First-principles data

Th4Be3C5 (space group Pmm2) by vdW-DF3-opt2 => magnetic moment 0.00 μB per atom
KCaIrH6 (space group F-43m) by vdW-DF3-opt2 => magnetic moment 0.00 μB per atom